Nb<sub>2</sub>CoAl<sub>3</sub> in R-3m, rhombohedral was studied in HSE06, where its minimum optical phonon frequency ω<sub>min</sub> at the Γ point (imaginary modes negative) equals 106.6 1/cm.
V<sub>7</sub>Ru in I4/mmm, tetragonal was studied in PBEsol, where its minimum optical phonon frequency ω<sub>min</sub> at the Γ point (imaginary modes negative) equals 160.3 1/cm.
Within HSE06, PdAu<sub>6</sub>Ga in I4/mmm, tetragonal is found to have a minimum optical phonon frequency ω<sub>min</sub> at the Γ point (imaginary modes negative) of 45.04 1/cm.
C<sub>18</sub>H<sub>8</sub>N<sub>4</sub>O<sub>2</sub> in P2<sub>1</sub>/c, monoclinic (external pressure of 1 GPa) was studied in rVV10, where its minimum optical phonon frequency ω<sub>min</sub> at the Γ point (imaginary modes negative) equals 33.43 1/cm.
Within SevenNet-l3i5 (machine-learned potential), UNi2In in Fm-3m (+3.6% biaxial strain in the (001) plane, other dimensions held) is found to have a minimum optical phonon frequency ω<sub>min</sub> at the Γ point (imaginary modes negative) of 38.03 1/cm.
Within MACE-MPA-0 (machine-learned potential), trigonal Zn6SSeTe4 in No. 156 is found to have a minimum optical phonon frequency ω<sub>min</sub> at the Γ point (imaginary modes negative) of 25.62 1/cm.
Within SevenNet-l3i5 (machine-learned potential), Pt<sub>5</sub>Cu<sub>7</sub> in Cmmm, orthorhombic is found to have a minimum optical phonon frequency ω<sub>min</sub> at the Γ point (imaginary modes negative) of 40.11 1/cm.
Within MACE-MPA-0 (machine-learned potential), CoPd<sub>3</sub>Ni in Cm, monoclinic is found to have a minimum optical phonon frequency ω<sub>min</sub> at the Γ point (imaginary modes negative) of 119.5 1/cm.
BaLaAlO4 in I4mm was studied in PET-OMat-S (machine-learned potential), where its minimum optical phonon frequency ω<sub>min</sub> at the Γ point (imaginary modes negative) equals 104.9 1/cm.
Within r2SCAN, silicon dioxide (SiO<sub>2</sub>) in P2<sub>1</sub>/c, monoclinic is found to have a minimum optical phonon frequency ω<sub>min</sub> at the Γ point (imaginary modes negative) of 27.55 1/cm, a one-third of the trace of the high-frequency dielectric tensor of 2.357 and a zero-frequency electronic refractive index (directional average) of 1.535. In the lab, SiO2 (amorphous, fused quartz) shows a refractive index of 1.47 (approximate). In the lab, SiO2 (phase not stated) shows an electronic permittivity of 2.37.
Pd<sub>4</sub>AuCuSn<sub>2</sub> in Pmmm, orthorhombic (-4.5% equibiaxial strain in (001), other strain components zero) was studied in PBEsol, where its minimum optical phonon frequency ω<sub>min</sub> at the Γ point (imaginary modes negative) equals 72.83 1/cm.
Within PET-MAD-S 1.6 (machine-learned potential), Mg<sub>2</sub>HgSe<sub>2</sub>Te in Cmc2<sub>1</sub>, orthorhombic is found to have a minimum optical phonon frequency ω<sub>min</sub> at the Γ point (imaginary modes negative) of 30.03 1/cm.
Hf3Ta2NbN6 in P3m1 was studied in SevenNet-l3i5 (machine-learned potential), where its minimum optical phonon frequency ω<sub>min</sub> at the Γ point (imaginary modes negative) equals 54.65 1/cm.
Within PBEsol, Sc<sub>4</sub>FeZn in P4/mmm, tetragonal is found to have a minimum optical phonon frequency ω<sub>min</sub> at the Γ point (imaginary modes negative) of 80.94 1/cm.
Np in P4/nmm was studied in PBEsol, where its minimum optical phonon frequency ω<sub>min</sub> at the Γ point (imaginary modes negative) equals 82.40 1/cm.
YNi<sub>4</sub>SnAl<sub>2</sub> in R-3m, rhombohedral was studied in MACE-MPA-0 (machine-learned potential), where its minimum optical phonon frequency ω<sub>min</sub> at the Γ point (imaginary modes negative) equals 74.44 1/cm.
Within PET-OMAD-S (machine-learned potential), ZrTa3Al2 in Fmm2 is found to have a minimum optical phonon frequency ω<sub>min</sub> at the Γ point (imaginary modes negative) of 59.78 1/cm.
Within Stillinger-Weber (force field), Cd3Zn4S3Te4 in R3m is found to have a minimum optical phonon frequency ω<sub>min</sub> at the Γ point (imaginary modes negative) of 27.82 1/cm.
α-magnesium metal ((0001) biaxial strain, ε = +1%) was studied in PET-OMat-S (machine-learned potential), where its minimum optical phonon frequency ω<sub>min</sub> at the Γ point (imaginary modes negative) equals 132.0 1/cm.
Within HSE06, La<sub>3</sub>In<sub>2</sub>Ga in P-3m1, trigonal is found to have a minimum optical phonon frequency ω<sub>min</sub> at the Γ point (imaginary modes negative) of 62.22 1/cm.
Within PET-OMAD-S (machine-learned potential), W<sub>3</sub>Si<sub>4</sub> in I4/mmm, tetragonal is found to have a minimum optical phonon frequency ω<sub>min</sub> at the Γ point (imaginary modes negative) of 115.1 1/cm.
In3SiSn4 in Cmmm was studied in PET-OMAD-S (machine-learned potential) (remark: doubtful), where its minimum optical phonon frequency ω<sub>min</sub> at the Γ point (imaginary modes negative) equals 28.07 1/cm.
Within MACE-MPA-0 (machine-learned potential), Sr<sub>3</sub>Ga<sub>2</sub>O<sub>6</sub> in R-3c, rhombohedral is found to have a minimum optical phonon frequency ω<sub>min</sub> at the Γ point (imaginary modes negative) of 60.64 1/cm.
Within PET-MAD-S 1.6 (machine-learned potential), CdTiSO<sub>6</sub> in P-31c, trigonal is found to have a minimum optical phonon frequency ω<sub>min</sub> at the Γ point (imaginary modes negative) of 89.33 1/cm.